Simulation summary

Task: estimate the DFT-r2SCAN result for the H-O pair (interstitial H and O off-centre on a vacant Ni site) in NiSi (Pnma) (MnP type structure, 96-site supercell, 2.32 Å apart, sharing no host neighbours, H beside 2 Ni and 1 Si, O beside 3 Si).
Answer: displacement of O from the ideal lattice site 1.14 Å